Calculated properties

bare W(110), O atom (bonded to 3 W of the surface) of the adsorbed product of the step OH* → O* + H* (earlier: OH is adsorbed alone), coverage 0.88 per nm²
functional: r2SCAN+rVV10
remark: the product may have lower forms
shortest bond length O-W (to the surface): 2.02 Å
longest bond length O-W (to the surface): 2.09 Å
height above the adsorbate-free surface's top heavy atom: 1.2 Å